| formula | symmetry | theory | result |
|---|---|---|---|
| TlSnAsTe3 | P2_1/m | r²SCAN+rVV10 | As quadrupolar coupling constant C_Q (absolute value) 107 MHz; highest zero-field quadrupole resonance frequency of the As nuclei 54.0 MHz |
| Ba2Ag2Se3 | C2/m | r²SCAN + spin-orbit coupling | energy separation of the spin-split valence bands 0.00 meV; spin-splitting parameter α of the valence band 0.00 eV Å; SOC-induced conduction-band spin splitting 0.00 meV; coefficient α of the linear-in-k spin splitting in the conduction band 0.00 eV Å |
| C4H9N4Sb | P-1 | r²SCAN+rVV10 | K/G 1.99; longitudinal elastic wave velocity (v_l) 2.86 km s⁻¹; v_t 1.57 km s⁻¹; average elastic wave velocity v_m 1.75 km s⁻¹; T_D 240 K; κ_min 0.71 W m⁻¹ K⁻¹ |
| NbVCrFe | F-43m | DFT (r2SCAN) | ⟨μ_spin(V)⟩ including induced moments 1.53 μB; ⟨μ_spin(Cr)⟩ including induced moments 1.12 μB; ⟨μ_spin(Fe)⟩ including induced moments 1.5 μB |
| C12H14I2N2O8 | P-1 | hybrid DFT (HSE06) | computed band gap 4.62 eV |
| Zr3Te4 | P6_3/m | r²SCAN+rVV10 | mean ε2 over 800–2500 nm (interband only, no Drude term) 24 |
| CaCl2·2H2O | Pbcn | r²SCAN + spin-orbit coupling | energy separation of the spin-split valence bands 0.00 meV; spin-splitting parameter α of the valence band 0.00 eV Å; SOC-induced conduction-band spin splitting 0.00 meV; coefficient α of the linear-in-k spin splitting in the conduction band 0.00 eV Å |
| BaCaAu4Bi2 | R-3m | r²SCAN+rVV10 | mean Bader charge on barium atoms 1.31 e; mean Bader charge on calcium atoms 1.41 e; mean Bader charge on gold atoms -0.78 e; mean Bader charge on bismuth atoms 0.21 e |
| CePuPt2As2 | P-3m1 | DFT (r2SCAN) | mean atomic volume 21.5 Å3/atom |
| Ba3CoN2F | P4/mmm | r²SCAN + spin-orbit coupling | orbital moment of Co for c-axis magnetisation 0.078 μB; orbital moment of N for c-axis magnetisation -0.003 μB; Co orbital moment for magnetization along the a axis 0.066 μB; N orbital moment for magnetization along the a axis 0.001 μB |
| SnGe2Te2Se | Cmc2_1 | r²SCAN+rVV10 | conduction-band effective mass along b 0.34 m0; electron effective mass m_e* along the a direction 0.39 m0; conduction-band effective mass along c 2.2 m0 |
| BaSrMgS3 | Pnma | r²SCAN+rVV10 | band gap pressure coefficient -36.8 meV/GPa; computed volume deformation potential of the band gap a_V 1.85 eV; computed direct band gap deformation potential ∂E_g,dir/∂ln V 1.85 eV; inverse volume compressibility 50.2 GPa |
| Ni7InGe2 | I4/mmm | DFT (r2SCAN) | reflectivity (450 nm) 49 %; reflectivity (550 nm) 56 %; reflectivity (633 nm) 62 %; reflectivity (650 nm) 63 % |
| Ca2Co2RhIr2B4 | Fmmm | DFT (r2SCAN) | occupation n_2p per B atom 2.6; occupied B 2p band centre relative to E_F -4.09 eV |
| NaBrO2·3H2O | P-1 | r²SCAN+rVV10 | elastic tensor component C45 -0.5 GPa; elastic tensor component C46 1.2 GPa; elastic tensor component C56 1.9 GPa |
| MgZr4Zn | P4/mmm | DFT (r2SCAN) | electronic density of states at the Fermi level N(E_F) 0.98 per eV per atom |